Calculated properties

## Ba2Cu2S3 (C2/m, No. 12), (310)-oriented surface
DFT (r2SCAN) results
γ_surf: 0.33 J/m2

## Sc2Zr3Ge4 (P21/c, No. 14), (30-2)-oriented surface
DFT (PBEsol) results
γ_surf: 1.69 J/m2

## C14 ZrAl2 (P63/mmc), (10-11) surface
DFT (r2SCAN) results
γ_surf: 1.82 J/m2

## Zn5SeS4 (I-4), (100) surface
DFT (r2SCAN) results
γ_surf: 0.70 J/m2

## Y12Cu5In (Immm, No. 71), (100)-oriented surface
DFT (PBEsol) results
γ_surf: 1.18 J/m2

## Ag3CuS2 (I41/a, No. 88), (100)-oriented surface
DFT (r2SCAN) results
γ_surf: 0.33 J/m2

## Ni6CuAl (P4/mmm), (001) surface
DFT (r2SCAN) results
γ_surf: 2.32 J/m2

## Mg2Rh5SiB2 (P4/mbm), (210) surface
DFT (r2SCAN) results
γ_surf: 2.21 J/m2